DFT results

quartz (SiO2) [#154], (O_i–O_i) defect complex, Q = 0, S = 1, ~C1
functional: r²SCAN on HSE06 geometries
combined contribution of all oxygen atoms to the net spin magnetisation: 2.00 electrons
combined contribution of all silicon atoms to the net spin magnetisation: 0.00 electrons